We ran HSE06 on TiMn<sub>3</sub>CaSr<sub>3</sub>O<sub>12</sub> (space group No. 28) and found that its largest magnitude of the magnetisation integrated over one Mn-centred atomic sphere is 2.56 μ_B.
When CaMn2SnO6 (space group R3) is calculated with HSE06, the largest magnitude of the magnetisation integrated over one Mn-centred atomic sphere is 4.11 μ_B.
We ran HSE06 on MnCu<sub>3</sub>O<sub>6</sub> (space group No. 14) and found that its largest magnitude of the magnetisation integrated over one Mn-centred atomic sphere is 2.61 μ_B and its largest magnitude of the magnetisation integrated over one Cu-centred atomic sphere is 0.49 μ_B.
We ran HSE06 on WTl<sub>2</sub>OF<sub>5</sub> (space group No. 107) and found that its largest magnitude of the magnetisation integrated over one W-centred atomic sphere is 0.36 μ_B.
When SnSr<sub>4</sub>SbO (space group No. 63) is calculated with HSE06, the largest magnitude of the magnetisation integrated over one Sn-centred atomic sphere is 0.28 μ_B.
When MnCdAg<sub>2</sub>Br<sub>6</sub> (space group No. 146) is calculated with HSE06, the largest magnitude of the magnetisation integrated over one Mn-centred atomic sphere is 4.55 μ_B.
We ran HSE06 on UYF<sub>6</sub> (space group No. 225) and found that its largest magnitude of the magnetisation integrated over one U-centred atomic sphere is 2.50 μ_B.
We ran HSE06 on AgNa<sub>2</sub>Cs<sub>3</sub>F<sub>9</sub> (space group No. 164) and found that its largest magnitude of the magnetisation integrated over one Ag-centred atomic sphere is 0.38 μ_B and its largest magnitude of the magnetisation integrated over one F-centred atomic sphere is 0.24 μ_B.